Calculated properties

When TiCuSn4 (space group P4/mcc) is calculated with DFT-r2SCAN, the ħω_p is 4.11 eV, the vF,rms is 5.48 ×10⁵ m/s, the λ × ρ0 is 18.1 ×10⁻¹⁶ Ω m², the ħω_p,min is 3.97 eV, the ωp,max is 4.38 eV and the ρλ along the most favorable axis is 16.0 ×10⁻¹⁶ Ω m².